At the r2SCAN with HSE06 band edges level, ErS on AlN(0001) (remark: this method failed its lab check; 4f levels left out) shows an electron barrier of 1.62 eV and a hole barrier of 3.99 eV.

According to r2SCAN with HSE06 band edges, AlN(10-10) contacted by Ca (remark: this method failed its lab check) has an electron barrier of 3.06 eV and a hole barrier of 2.55 eV.